Simulation summary

Q: What does DFT-r2SCAN give for amorphous InGaZnO4 (quenching rate = 270 K/ps) with one O atom replaced by Cl (at an O site with original bond lengths of 1.82 and 1.84 Å (Ga–O) and 2.31 Å (In–O)) (remark: a learned potential made the glass; not checked against measurements; one site in one model; one of its charges may have a lower form; may include the glass's own relaxation; includes a lasting rearrangement of the glass)?
A: The (+/-) transition level below the conduction band is -0.57 eV.

Q: What does DFT-HSE06 give for interstitial oxygen in amorphous indium gallium zinc oxide (In:Ga:Zn = 1:4:1) (site whose q = 0 relaxed structure is a peroxide, cation distances 1.92 Å (Ga) and 1.95 Å (Ga) for one O, 2.03 Å (Ga) and 2.06 Å (Zn) for the other) (remark: a learned potential made the glass; not checked against measurements, and a related check on crystals missed; a single hole may be bound too weakly; one site in one model; includes a lasting rearrangement of the glass)?
A: The (0/-) acceptor level below the conduction band is 0.79 eV, the (-/2-) double acceptor level below the conduction band is 1.61 eV and the (-/2-) double acceptor level above the valence band is 1.41 eV.

Q: What does DFT-r2SCAN give for H at an interstitial site in amorphous Sn-Zn oxide (Sn:Zn = 1:1 at. ratio) (N = 155 atoms, sample 6) (remark: a learned potential made the glass; not checked against measurements; the RPA puts such levels lower in energy; the trap may ionise in a larger cell)?
A: The E_C − ε(+1/-1) with each charge state at its lowest-energy site is -1.11 eV.

Q: What does r2SCAN+rVV10 give for the Fe adatom defect in free-standing monolayer h-BN (remark: the conduction band edge is a weakly bound state; such values missed their lab check)?
A: The (+/0) donor level below the conduction band is 4.21 eV and the (0/-) acceptor level below the conduction band is 0.76 eV.

Q: What does DD-RSH-CAM give for Se on O's site in rutile SnO2 (P42/mnm) (remark: an unsure finite-size correction; the host's gap may be too wide)?
A: The (6+/4+) transition level below the conduction band is 2.34 eV.

Q: What does DFT-r2SCAN give for substitutional F on the O site in amorphous Ga-Zn-O (Ga:Zn = 2:1) (at an O site with original bond lengths of 1.83 and 1.84 Å (Ga–O) and 2.02 Å (Zn–O)) (remark: a learned potential made the glass; not checked against measurements; one site in one model)?
A: The (+/-) transition level below the conduction band is -0.74 eV.

Q: What does DFT-r2SCAN give for interstitial hydrogen in amorphous indium gallium magnesium oxide (In:Ga:Mg = 1:1:1) (N = 154 atoms, sample 6) (remark: a learned potential made the glass; not checked against measurements; the RPA puts such levels lower in energy)?
A: The charge transition level ε(+1/-1) below the CBM using the lowest-energy site of each charge state (-1 state restricted to the hydride) is -0.66 eV and the E_C − ε(+1/-1) with each charge state at its lowest-energy site is -0.25 eV.

Q: What does DFT-HSE06 give for an O vacancy in amorphous Sn-Zn oxide (Sn:Zn = 1:2) (mean over 7 sites with 2 Sn + 1 Zn around the O site) (remark: a learned potential made the glass; not checked against measurements; the RPA puts such levels lower in energy; some of its traps are shallow in r2SCAN, and may ionise in a larger cell)?
A: The (2+/0) transition level below the conduction band is -0.09 eV and the trap depth below E_C of the (+2/0) level, after any downhill migration hop in each charge state is -0.08 eV.

Task: estimate the DFT-HSE06 result for O-vacancy defect in a-In-Ga-Zn-O of metal composition In:Ga:Zn = 4:1:1 (atomic) (avg. of 6 O sites, NN = 4 In) (remark: a learned potential made the glass; not checked against measurements; the RPA puts such levels lower in energy; some of its traps are shallow in r2SCAN, and may ionise in a larger cell; leaves out sites that trap nothing; at some sites another trap is over 1 eV lower).
Answer: trap depth below E_C of the (+2/0) level, after any downhill migration hop in each charge state -0.59 eV

Q: What does HSE06 (relaxed in HSE06) give for substitutional F on the O site in amorphous In-Zn-O (In:Zn = 1:3) (mean of the values at the individual sites) (remark: a learned potential made the glass; not checked against measurements; some sites trap no further electrons; some of its traps are shallow in r2SCAN, and may ionise in a larger cell)?
A: The (+/-) transition level below the conduction band is -1.30 eV.

Q: What does DFT-HSE06 give for Al in an interstitial position (Al_i) in trigonal tellurium (remark: an unsure finite-size correction; a lower state may be missing; spin-orbit coupling matters here, and is left out; a charge may not be stable; this method missed its lab check)?
A: The (+/0) donor level below the conduction band is 0.15 eV, the (0/-) acceptor level above the valence band is 0.51 eV and the (0/-) acceptor level below the conduction band is 0.10 eV.

Q: What does HISS give for substitutional Cl on the O site in amorphous Ga-Zn-O (Ga:Zn = 1:5) (mean of the values at the individual sites) (remark: a learned potential made the glass; not checked against measurements; some of its traps are shallow in r2SCAN, and may ionise in a larger cell)?
A: The (+/-) transition level below the conduction band is -0.09 eV.